Compound & Space group & Case & Theory & Remark & Effective mass of electrons [m₀] & measured \\
\hline
MgCdZnHgTe4 & Pmm2 & - & SCAN+rVV10 & - & 0.08 & - \\
ScCsTe2O8 & P-3m1 & on the lattice of ScCsSe2O8 & DFT-r2SCAN & - & 0.56 & - \\
MgCd2Zn2O5 & Cm & - & DFT-r2SCAN & - & 0.18 & - \\
KNbO3 (potassium niobate) & P4mm & - & DFT-HSE06 & doubtful & 0.43 & - \\
In3Ga4P6As & Cm & -2.25% biaxial strain in the (100) plane, other dimensions held & DFT-PBEsol & - & 0.09 & - \\
CS2 (carbon disulfide) & Cmce & pressure: 1 GPa & rVV10 & doubtful & 0.75 & - \\
C7H7BrN2S & P-1 & at 2 GPa & SCAN+rVV10 & - & 2.42 & - \\
CHN5O3 & Cc & - & r2SCAN+D3(BJ) & doubtful & 8.45 & - \\
Ag3NbO4 & I-42m & - & AM05 & - & 0.57 & - \\
greenockite (cadmium sulfide) & - & - & mBEEF & - & 0.18 & electron mass 0.21 m_e (wurtzite, 300 K) \\
SrMgYTaO6 & F-43m & cell parameters taken from BaMgYTaO6 & DFT-PBEsol & - & 0.86 & - \\
AgC2N3 (silver dicyanamide) & Pnma & pressure: 2 GPa & DFT-PBEsol & doubtful & 0.65 & - \\